First-principles data

r2SCAN gives the Σ51 (117)[1-10] symmetric tilt grain boundary in fluorite CoSi2 (remark: may depend on the cell's size) a min. Co-Co interatomic distance, d$_{min}$ of 2.56 Å, a minimum Co-Si internuclear distance of 2.17 Å and a min. Si-Si interatomic distance, d$_{min}$ of 2.29 Å.